Computed values

When a sodium atom occupying a lithium lattice site in Rb2LiCdF6 in Fm-3m (site fraction 1/4) is calculated with r²SCAN+D4, the substitutional energy is 0.44 eV.